Relaxed structures from a DFT study of interstitial C at the 30° Shockley partial in C (Fd-3m)

They can include metastable forms and reference structures, such as a clean host or a free molecule. Learned potentials proposed many of the starting structures, and made any amorphous part.

The defect in the perfect supercell (C577, charge +1, net moment 1 μB), relaxed in r2SCAN:
577
Lattice="13.0796 -12.3316 0 13.0796 12.3316 0 0 0 10.0687" pbc="T T T"
C 13.091 -12.318 0.008
C 13.085 -10.782 0.004
C 14.535 -10.273 0
C 10.173 -8.732 0.003
C 11.626 -8.219 0.001
C 7.267 -6.679 0.003
C 11.625 -6.679 -0.001
C 8.72 -6.165 0.001
C 8.72 -4.625 0
C 5.815 -4.112 0.002
C 5.815 -2.571 0.001
C 18.887 -2.565 -0.001
C 23.305 -2.497 0.043
C 2.911 -2.055 0.005
C 20.339 -2.05 0.021
C 2.908 -0.515 0.002
C 20.345 -0.506 0.008
C 24.723 -0.49 0.014
C 17.437 0.003 0.001
C 21.8 0.007 0.013
C 17.438 1.544 0.002
C 21.799 1.547 0.007
C 14.533 2.055 -0.001
C 18.891 2.059 0.004
C 23.254 2.06 0.007
C 14.534 3.596 0
C 18.892 3.599 0.004
C 15.987 4.111 0.002
C 20.346 4.113 0.004
C 11.632 5.648 0
C 15.988 5.652 0.004
C 13.086 6.165 0.004
C 17.441 6.166 0.003
C 13.095 7.707 0.017
C 17.443 7.707 0.004
C 14.543 8.222 0.008
C 14.54 9.764 0.009
C 11.661 10.314 0.022
C 10.338 8.305 0.134
C 8.984 8.08 0.449
C 18.169 -6.676 1.242
C 19.643 -4.605 1.24
C 7.993 2.047 1.249
C 7.989 3.588 1.243
C 5.086 4.107 1.247
C 9.447 4.107 1.239
C 9.445 5.663 1.221
C 6.558 6.166 1.235
C 12.357 -10.268 1.263
C 12.354 -8.73 1.26
C 16.712 -8.735 1.252
C 9.446 -8.218 1.262
C 13.806 -8.219 1.257
C 9.446 -6.678 1.26
C 13.805 -6.679 1.255
C 6.54 -6.165 1.261
C 10.899 -6.165 1.258
C 15.257 -6.165 1.252
C 6.541 -4.625 1.26
C 10.899 -4.625 1.256
C 15.257 -4.624 1.252
C 7.994 -4.112 1.258
C 12.351 -4.111 1.255
C 16.71 -4.109 1.251
C 3.637 -2.569 1.263
C 7.994 -2.571 1.257
C 12.352 -2.571 1.255
C 16.709 -2.567 1.256
C 21.059 -2.461 1.333
C 5.089 -2.057 1.26
C 9.447 -2.058 1.255
C 13.804 -2.056 1.255
C 18.161 -2.05 1.26
C 22.542 -1.998 1.3
C 0.736 -0.505 1.268
C 5.088 -0.516 1.257
C 9.447 -0.518 1.253
C 13.805 -0.515 1.255
C 18.163 -0.508 1.261
C 22.536 -0.48 1.282
C 2.186 0.004 1.263
C 6.54 -0.005 1.254
C 10.9 -0.005 1.253
C 15.258 0.001 1.257
C 19.616 0.011 1.268
C 23.99 0.021 1.274
C 2.182 1.544 1.259
C 6.538 1.535 1.251
C 10.901 1.536 1.251
C 15.259 1.542 1.258
C 19.617 1.549 1.264
C 23.984 1.554 1.268
C 3.634 2.054 1.255
C 12.354 2.052 1.255
C 16.712 2.057 1.26
C 21.072 2.061 1.266
C 12.355 3.594 1.256
C 16.713 3.598 1.261
C 21.072 3.601 1.263
C 13.808 4.109 1.259
C 18.166 4.112 1.262
C 13.811 5.651 1.263
C 18.167 5.653 1.262
C 10.915 6.176 1.256
C 15.264 6.166 1.263
C 11.001 7.726 1.34
C 15.269 7.707 1.268
C 12.415 8.23 1.304
C 16.719 8.221 1.264
C 12.38 9.778 1.284
C 13.823 10.286 1.273
C 21.078 -3.952 1.41
C 13.083 -10.784 2.522
C 14.535 -10.273 2.518
C 10.174 -8.729 2.522
C 14.533 -8.733 2.515
C 11.627 -8.217 2.519
C 15.986 -8.22 2.511
C 7.267 -6.678 2.52
C 11.626 -6.678 2.516
C 15.986 -6.679 2.508
C 8.72 -6.165 2.518
C 13.078 -6.165 2.514
C 17.441 -6.164 2.504
C 8.72 -4.625 2.517
C 13.077 -4.625 2.513
C 17.44 -4.621 2.506
C 5.816 -4.111 2.519
C 10.172 -4.112 2.515
C 14.53 -4.11 2.511
C 18.896 -4.101 2.507
C 5.815 -2.57 2.518
C 10.173 -2.571 2.514
C 14.53 -2.569 2.513
C 18.889 -2.552 2.522
C 2.914 -2.053 2.524
C 7.268 -2.058 2.515
C 11.626 -2.058 2.513
C 15.983 -2.054 2.514
C 2.911 -0.512 2.521
C 7.267 -0.517 2.513
C 11.626 -0.517 2.512
C 15.984 -0.512 2.516
C 20.337 -0.477 2.544
C 24.715 -0.501 2.532
C 0.007 0.008 2.527
C 4.363 0 2.517
C 8.72 -0.004 2.511
C 13.079 -0.001 2.513
C 17.436 0.004 2.519
C 21.8 0.024 2.538
C 4.361 1.541 2.513
C 8.72 1.537 2.508
C 13.08 1.54 2.514
C 17.438 1.545 2.52
C 21.8 1.556 2.529
C 5.814 2.053 2.509
C 10.173 2.052 2.506
C 14.533 2.055 2.516
C 18.891 2.061 2.523
C 23.255 2.065 2.526
C 5.813 3.596 2.506
C 10.174 3.595 2.503
C 14.534 3.596 2.518
C 18.892 3.601 2.521
C 7.268 4.109 2.501
C 11.629 4.109 2.513
C 15.987 4.111 2.52
C 20.346 4.114 2.522
C 7.269 5.656 2.498
C 11.632 5.651 2.519
C 15.989 5.652 2.522
C 8.716 6.184 2.493
C 13.09 6.166 2.524
C 17.442 6.166 2.521
C 13.116 7.711 2.546
C 17.444 7.707 2.522
C 14.555 8.223 2.536
C 14.546 9.767 2.53
C 11.643 10.291 2.539
C 23.27 -2.545 2.551
C 20.331 -1.995 2.559
C 8.74 7.736 2.591
C 10.21 8.24 2.572
C 12.355 -10.272 3.781
C 12.353 -8.732 3.777
C 16.712 -8.735 3.768
C 9.446 -8.217 3.78
C 13.806 -8.22 3.773
C 9.446 -6.678 3.777
C 13.804 -6.679 3.771
C 18.164 -6.68 3.761
C 6.541 -6.165 3.779
C 10.899 -6.165 3.775
C 15.257 -6.165 3.767
C 19.618 -6.164 3.758
C 6.541 -4.625 3.778
C 10.898 -4.625 3.773
C 15.255 -4.624 3.767
C 19.618 -4.621 3.768
C 7.994 -4.112 3.776
C 12.35 -4.112 3.771
C 16.709 -4.109 3.766
C 21.073 -4.095 3.807
C 3.639 -2.569 3.782
C 7.994 -2.571 3.774
C 12.351 -2.571 3.771
C 16.708 -2.566 3.773
C 21.072 -2.546 3.801
C 5.09 -2.056 3.777
C 9.447 -2.058 3.772
C 13.804 -2.056 3.771
C 18.159 -2.048 3.778
C 22.53 -2.039 3.801
C 0.732 -0.51 3.784
C 5.089 -0.515 3.775
C 9.447 -0.518 3.769
C 13.805 -0.515 3.772
C 18.162 -0.505 3.78
C 22.528 -0.5 3.794
C 2.184 0.002 3.78
C 6.541 -0.003 3.771
C 10.9 -0.004 3.768
C 15.258 0.001 3.774
C 19.613 0.022 3.792
C 23.983 0.009 3.789
C 2.181 1.543 3.776
C 6.54 1.538 3.768
C 10.901 1.537 3.766
C 15.259 1.542 3.775
C 23.981 1.549 3.784
C 19.615 1.555 3.787
C 3.634 2.055 3.772
C 7.994 2.051 3.764
C 12.354 2.053 3.771
C 16.712 2.057 3.778
C 21.071 2.065 3.786
C 7.994 3.594 3.76
C 12.355 3.595 3.772
C 16.713 3.598 3.779
C 21.072 3.602 3.782
C 5.085 4.109 3.764
C 9.447 4.109 3.758
C 13.809 4.109 3.776
C 18.166 4.113 3.78
C 9.45 5.654 3.755
C 13.811 5.65 3.781
C 18.167 5.653 3.78
C 10.905 6.168 3.777
C 15.265 6.166 3.782
C 10.919 7.714 3.809
C 15.272 7.708 3.788
C 12.371 8.226 3.799
C 16.721 8.221 3.784
C 12.364 9.769 3.795
C 13.815 10.281 3.788
C 13.08 -10.788 5.039
C 14.533 -10.276 5.035
C 10.172 -8.732 5.039
C 14.531 -8.735 5.031
C 11.625 -8.219 5.036
C 15.983 -8.223 5.027
C 7.267 -6.678 5.038
C 11.624 -6.679 5.033
C 15.98 -6.681 5.024
C 8.72 -6.165 5.036
C 13.076 -6.166 5.03
C 17.432 -6.168 5.019
C 8.72 -4.625 5.034
C 13.075 -4.625 5.028
C 17.428 -4.625 5.021
C 5.816 -4.111 5.037
C 10.172 -4.112 5.032
C 14.525 -4.111 5.026
C 18.88 -4.11 5.019
C 5.816 -2.571 5.035
C 10.173 -2.572 5.03
C 14.528 -2.569 5.029
C 18.886 -2.565 5.034
C 2.911 -2.055 5.04
C 7.268 -2.058 5.032
C 11.626 -2.058 5.029
C 15.98 -2.053 5.03
C 20.341 -2.044 5.049
C 2.909 -0.514 5.037
C 7.267 -0.518 5.029
C 11.627 -0.519 5.027
C 15.983 -0.512 5.033
C 20.343 -0.503 5.047
C 24.708 -0.509 5.047
C 0.003 0.003 5.043
C 4.361 -0.002 5.033
C 8.72 -0.005 5.027
C 13.079 -0.002 5.03
C 17.435 0.005 5.037
C 21.798 0.008 5.049
C 4.359 1.539 5.03
C 8.72 1.535 5.022
C 13.081 1.539 5.03
C 17.437 1.546 5.038
C 21.799 1.548 5.045
C 10.175 2.047 5.021
C 5.812 2.051 5.025
C 14.533 2.054 5.033
C 18.89 2.063 5.042
C 23.253 2.06 5.042
C 5.811 3.592 5.021
C 10.175 3.588 5.017
C 14.535 3.596 5.035
C 18.892 3.601 5.041
C 7.264 4.104 5.017
C 11.628 4.107 5.029
C 15.987 4.111 5.037
C 20.345 4.114 5.04
C 7.263 5.646 5.013
C 11.63 5.649 5.034
C 15.989 5.652 5.039
C 8.717 6.161 5.011
C 13.084 6.165 5.04
C 17.442 6.166 5.039
C 8.719 7.707 5.034
C 17.444 7.707 5.04
C 14.54 8.222 5.047
C 14.538 9.764 5.045
C 23.256 -2.564 5.056
C 13.088 7.708 5.051
C 10.177 8.225 5.057
C 11.631 10.281 5.051
C 12.352 -10.275 6.297
C 12.351 -8.734 6.294
C 16.707 -8.739 6.284
C 9.446 -8.219 6.297
C 13.803 -8.222 6.29
C 9.446 -6.679 6.295
C 13.801 -6.681 6.287
C 18.154 -6.687 6.274
C 6.54 -6.165 6.296
C 10.898 -6.166 6.292
C 15.25 -6.168 6.283
C 19.606 -6.176 6.267
C 6.542 -4.625 6.295
C 10.898 -4.625 6.291
C 15.246 -4.625 6.281
C 19.598 -4.631 6.267
C 7.994 -4.112 6.293
C 12.35 -4.112 6.289
C 16.69 -4.112 6.276
C 21.058 -4.116 6.261
C 3.636 -2.57 6.297
C 7.994 -2.572 6.291
C 12.351 -2.571 6.288
C 16.703 -2.568 6.287
C 21.068 -2.569 6.301
C 5.088 -2.057 6.294
C 9.447 -2.059 6.288
C 13.803 -2.056 6.288
C 18.157 -2.051 6.29
C 22.524 -2.054 6.31
C 0.728 -0.513 6.3
C 5.087 -0.517 6.291
C 9.447 -0.52 6.285
C 13.805 -0.515 6.289
C 18.161 -0.51 6.295
C 22.525 -0.512 6.307
C 2.181 -0.001 6.296
C 6.54 -0.006 6.287
C 10.902 -0.008 6.284
C 15.257 0.001 6.291
C 19.616 0.004 6.302
C 23.979 0.002 6.304
C 2.179 1.54 6.292
C 6.538 1.534 6.283
C 10.903 1.528 6.28
C 15.259 1.542 6.293
C 19.618 1.545 6.301
C 23.979 1.544 6.301
C 7.992 2.044 6.279
C 12.354 2.05 6.287
C 3.631 2.051 6.288
C 16.711 2.057 6.295
C 21.072 2.058 6.302
C 7.991 3.583 6.273
C 12.356 3.592 6.288
C 16.713 3.598 6.296
C 21.072 3.599 6.299
C 5.08 4.103 6.279
C 9.448 4.091 6.269
C 13.808 4.109 6.293
C 18.166 4.113 6.298
C 9.446 5.631 6.259
C 13.809 5.651 6.297
C 18.167 5.653 6.297
C 10.899 6.16 6.292
C 15.262 6.165 6.298
C 10.898 7.703 6.314
C 15.263 7.707 6.302
C 12.354 8.221 6.31
C 16.716 8.221 6.299
C 12.355 9.763 6.308
C 13.809 10.277 6.303
C 14.528 -8.737 7.548
C 15.978 -8.226 7.543
C 15.973 -6.685 7.539
C 13.076 -6.166 7.548
C 17.418 -6.174 7.531
C 13.076 -4.625 7.547
C 17.402 -4.628 7.524
C 10.173 -4.112 7.55
C 14.526 -4.111 7.545
C 18.831 -4.117 7.509
C 10.173 -2.572 7.548
C 14.529 -2.57 7.547
C 18.876 -2.571 7.546
C 7.267 -2.059 7.549
C 11.626 -2.058 7.547
C 15.981 -2.054 7.548
C 7.266 -0.52 7.546
C 11.627 -0.519 7.546
C 4.359 -0.004 7.55
C 8.72 -0.009 7.543
C 13.079 -0.003 7.548
C 4.357 1.535 7.546
C 8.72 1.527 7.537
C 13.08 1.538 7.548
C 5.809 2.045 7.541
C 10.178 2.033 7.532
C 5.804 3.583 7.536
C 10.182 3.56 7.522
C 7.258 4.09 7.529
C 11.629 4.1 7.544
C 7.249 5.628 7.517
C 11.628 5.647 7.549
C 8.714 6.124 7.496
C 8.699 7.678 7.477
C 13.079 -10.79 7.555
C 14.531 -10.278 7.551
C 10.172 -8.733 7.555
C 11.625 -8.22 7.553
C 7.267 -6.679 7.554
C 11.624 -6.68 7.551
C 8.72 -6.166 7.553
C 8.72 -4.625 7.551
C 5.815 -4.112 7.554
C 5.814 -2.572 7.552
C 23.25 -2.573 7.571
C 2.909 -2.056 7.556
C 20.338 -2.062 7.561
C 2.907 -0.516 7.553
C 15.983 -0.513 7.55
C 20.343 -0.515 7.562
C 24.706 -0.513 7.563
C 0.001 0 7.559
C 17.436 0.002 7.553
C 21.798 -0.002 7.564
C 17.438 1.543 7.554
C 21.799 1.542 7.561
C 14.533 2.054 7.551
C 18.891 2.058 7.557
C 23.252 2.057 7.558
C 14.534 3.596 7.552
C 18.892 3.599 7.556
C 15.987 4.111 7.554
C 20.346 4.112 7.556
C 15.988 5.652 7.556
C 13.081 6.164 7.556
C 17.441 6.166 7.555
C 13.08 7.706 7.565
C 17.442 7.707 7.556
C 10.154 8.219 7.575
C 14.536 8.221 7.562
C 14.536 9.763 7.56
C 11.627 10.275 7.567
C 19.513 -4.648 8.735
C 20.925 -4.169 8.658
C 9.462 5.549 8.728
C 12.354 -10.274 8.814
C 12.351 -8.734 8.811
C 16.704 -8.744 8.801
C 9.446 -8.219 8.813
C 13.804 -8.221 8.808
C 9.446 -6.679 8.811
C 13.803 -6.68 8.806
C 18.138 -6.7 8.786
C 6.54 -6.165 8.813
C 10.899 -6.166 8.809
C 15.254 -6.167 8.803
C 19.571 -6.2 8.768
C 6.541 -4.625 8.812
C 10.898 -4.625 8.808
C 15.252 -4.625 8.804
C 7.994 -4.112 8.81
C 12.351 -4.112 8.807
C 16.701 -4.111 8.8
C 3.636 -2.57 8.814
C 7.994 -2.572 8.808
C 12.352 -2.571 8.806
C 16.706 -2.568 8.806
C 21.062 -2.597 8.828
C 5.088 -2.058 8.811
C 9.447 -2.059 8.806
C 13.804 -2.056 8.806
C 18.159 -2.052 8.808
C 22.531 -2.072 8.834
C 0.73 -0.511 8.816
C 5.086 -0.519 8.808
C 9.447 -0.519 8.804
C 13.805 -0.515 8.807
C 18.163 -0.511 8.812
C 22.523 -0.517 8.826
C 2.181 -0.001 8.812
C 6.538 -0.008 8.805
C 10.901 -0.006 8.804
C 15.258 0 8.809
C 19.617 0.003 8.817
C 23.982 0.002 8.821
C 2.178 1.539 8.809
C 6.535 1.528 8.8
C 10.902 1.532 8.801
C 15.259 1.541 8.81
C 19.618 1.545 8.816
C 23.979 1.544 8.817
C 3.629 2.049 8.805
C 7.99 2.035 8.795
C 12.354 2.05 8.806
C 16.712 2.057 8.812
C 21.072 2.058 8.817
C 7.987 3.565 8.784
C 12.355 3.592 8.806
C 16.713 3.598 8.812
C 21.072 3.599 8.815
C 9.459 4.049 8.764
C 5.071 4.093 8.794
C 13.808 4.109 8.81
C 18.166 4.112 8.814
C 13.809 5.651 8.813
C 18.167 5.653 8.813
C 10.895 6.147 8.812
C 15.262 6.166 8.814
C 10.888 7.704 8.847
C 15.265 7.707 8.817
C 12.355 8.221 8.829
C 16.716 8.221 8.814
C 12.359 9.769 8.825
C 13.812 10.278 8.819
C 8.457 7.333 9.619
C 8.695 5.982 9.934
C 18.886 -4.106 10.047
C 7.243 4.064 10.046
C 7.216 5.578 10.025
C 14.532 -8.733 10.066
C 15.984 -8.223 10.062
C 15.982 -6.681 10.061
C 13.078 -6.166 10.066
C 17.434 -6.169 10.055
C 13.077 -4.625 10.065
C 17.432 -4.626 10.06
C 10.172 -4.112 10.067
C 14.529 -4.111 10.064
C 10.173 -2.571 10.065
C 14.53 -2.569 10.065
C 7.267 -2.058 10.067
C 11.626 -2.058 10.065
C 15.983 -2.054 10.066
C 7.266 -0.519 10.064
C 11.627 -0.518 10.064
C 15.984 -0.513 10.067
C 4.359 -0.005 10.067
C 8.72 -0.006 10.062
C 13.079 -0.002 10.065
C 4.355 1.533 10.064
C 8.72 1.532 10.059
C 13.08 1.539 10.065
C 5.805 2.04 10.06
C 10.175 2.044 10.06
C 5.797 3.572 10.054
C 10.178 3.581 10.051
C 11.629 4.104 10.065
